crystal  space group  case  theory  remark  result
h-BN  P63/mmc  vacancy–beryllium complex (Va_N–Be_B), at the measured lattice, charge -1, spin 1/2, about C2v symmetry, nucleus: Be with 2 N at 1.58 Å, part of the defect, 2.23 Å from the atom with the most spin  PBEsol on HSE06 geometries  the sign means little, as η is near 1  quadrupole coupling eQVzz/h of ⁹Be 1.75 MHz
HfSiO4  I41/amd  rhenium on the hafnium site, with the pure elements as reservoirs  r²SCAN with HSE06 band edges  not checked against measurements  formation energy with Fermi level in mid gap 9.66 eV; most stable charge with Fermi level in mid gap 0.00 e
monoclinic HfO2  -  zirconium–silicon complex (Zr_Hf–Si_Hf), charge -1, spin 1/2, about C1 symmetry, nucleus: O with 1 Si at 1.70 Å, 1 Hf at 2.12 Å and 1 Zr at 2.14 Å, 1.7 Å from the atom with the most spin  PBEsol on HSE06 geometries  -  isotropic ¹⁷O hyperfine coupling a -29.0 MHz; axial ¹⁷O hyperfine coupling b (A∥ = a + 2b) -7.17 MHz; quadrupole coupling eQVzz/h of ¹⁷O 2.20 MHz; net spin on the atom (in its Voronoi cell) 0.045 electrons
stepped Cu(100) surface with a single Zr adatom at a close-packed step  -  -  transition-state theory on PBEsol with r²SCAN+rVV10's prefactor  the same calculation in r2SCAN+rVV10 missed its lab check on barriers; the adatom is metastable, as it's lower once it enters or rearranges the surface  rate per path of descending the step by a hop (25 °C) 3.7e-12 s⁻¹; rate per path of descending the step by a hop (100 °C) 2.5e-07 s⁻¹; rate per path of descending the step by a hop (250 °C) 0.079 s⁻¹; rate per path of descending the step by a hop (400 °C) 89 s⁻¹
TiN  Fm-3m  (243) surface, unreconstructed, vicinal to N-ended (111), second lowest-energy edge termination in PBEsol at midway chemical potentials, whose least coordinated atom is N with 2 neighbours, stoichiometric  DFT (PBEsol)  not checked against measurements; may include a rearrangement that the flat terrace's cell can't make  surface energy (chemical potentials midway between the pure elements' limits) 4.0 J/m²
Mo(110), with half a layer of O in threefold hollows (2×1)  -  C atom (in C2H6N; bonded to 3 H and N; one of 2 alike) of reacted ZrCp(NMe2)3 (split into C9H17N2Zr (on Mo and O) and C2H6N (on Mo)), coverage 0.89 per nm²  PBEsol ΔSCF on r²SCAN+rVV10 geometries  not checked against measurements; other products may be lower  core-level C 1s binding-energy shift (relative to C bonded to 3 H and N in gaseous ZrCp(NMe2)3, after adding the adsorbate-free surface's work function) -0.42 eV
bulk body-centred tetragonal (P42/mnm) GaN  -  -  LDA on r²SCAN+rVV10 geometries  not checked against measurements  energy relative to the bulk wurtzite (P63mc) phase 124.9 meV per cation
SiH2I adsorbed on Ni-terminated δ-Ni2Si(100) (axes b < a < c) precovered with 13.4 Si per nm²  -  1.05 nm² cell  RPBE//rev-vdW-DF2  the same calculation in rev-vdW-DF2 missed its lab check on clean surfaces; the surface itself rearranges; a pose with a barely broken bond is lower; an adsorbed state may be short-lived  change in adsorption energy from the clean surface (positive if weaker) 0.97 eV
near-interface O vacancy in Al2O3/Si(001)  -  2.3 Å into the amorphous Al2O3 from interface 2, the lower (001) face of Si against Al2O3, at a site bonded to 3 Al  HISS  one site in one model; includes a wider rearrangement of the stack; not converged with the cell's size; a lower structure may be missing; the same calculation in HSE06 missed its lab check  transition level above valence band of Si (+2/+1) 1.05 eV
O vacancy near the interface of amorphous HfO2 on monolayer WSe2  -  6.3 Å into the amorphous HfO2 from interface 1, total charge 0, reaction: among the atoms of the O vacancy + H2, a step that breaks Hf-O, Hf-O, Hf-O and Hf-H and forms Hf-H and Hf-O  r²SCAN+rVV10  one path at one site in one model; the start was held apart, and is no minimum; the H2 is bound to the site; the start differs between HSE06 and r2SCAN; not checked against measurements  reaction energy (final less initial state) -1.56 eV
amorphous indium-zinc oxide (1:2 In:Zn)  -  Zn atom (bonded to 3 O; to 4 O without the defect; 1.64 Å from the defect) at an O vacancy (charge 0; the missing O was bonded to 1 In and 2 Zn; nearest metals Zn at 1.6 Å, Zn at 1.6 Å, In at 1.9 Å, Zn at 3.3 Å and Zn at 3.4 Å)  DFT (r2SCAN)  not checked against measurements; a learned potential made the glass; with the core hole its sign may differ  initial-state Zn 1s binding-energy shift (relative to its element's mean in the defect-free film) 1.02 eV; initial-state Zn 1s binding-energy shift (relative to the same atom without the defect) 1.09 eV
bimolecular gas-phase exchange AlH(CH3)2 + BBr3 → AlH(CH3)Br + BBr2CH3  -  -  PBE0-D3(BJ)//ωB97X-D3(BJ)  not checked against measurements  reaction enthalpy at 298 K -119.0 kJ/mol
α-quartz GeO2  P3121  Hf on Ge's site next to P on Ge's site, charge 0, spin 1/2, about C1 symmetry, nucleus: O with 2 Ge at 1.73 to 1.79 Å, 1.79 Å from the atom with the most spin, the lower in isotropic coupling's size of 2 such  r²SCAN on HSE06 geometries  this charge is never the stable one  quadrupole coupling eQVzz/h of ¹⁷O -6.39 MHz; net spin on the atom (in its Voronoi cell) 0.116 electrons
V_Si + 4 H near the Si4O5N2/Si(001) interface  -  1.0 Å into the Si from interface 1  HISS  one site in one model; a metastable level in HSE06; the defect moves or rebonds away from this site; the same calculation in HSE06 missed its lab check  transition level above valence band of Si (+2/+1) 0.59 eV
amorphous phase of In-Ga-Zn-O with 10:1:1 cation stoichiometry  -  O atom (bonded to 3 In and 1 Ga; 3.62 Å from the defect) at an O vacancy with one H 3.3 Å away (charge -1; as H on metal; the missing O was bonded to 2 Ga and 1 Zn; the metals nearest to the vacant site are Ga at 1.6 Å, In at 2.0 Å, Ga at 2.2 Å, Zn at 3.3 Å and In at 3.7 Å)  LAK on r²SCAN geometries  such values missed their lab check; a learned potential made the glass; it may ionize in a larger cell; metals trap two of the electrons, and in HSE06 such forms are almost never as stable as charge +1; includes a lasting rearrangement of the glass  quadrupole coupling C_Q of ¹⁷O 1.90 MHz
AlN  -  oxygen–germanium complex (O_N–Ge_Al), charge +1, spin 1/2, about Cs symmetry, nucleus: Al with 4 N at 1.87 to 1.90 Å, 3.09 Å from the atom with the most spin, mean of 2 alike  PBEsol on HSE06 geometries  this charge is never the stable one; the sign means little, as η is near 1  quadrupole coupling eQVzz/h of ²⁷Al -2.98 MHz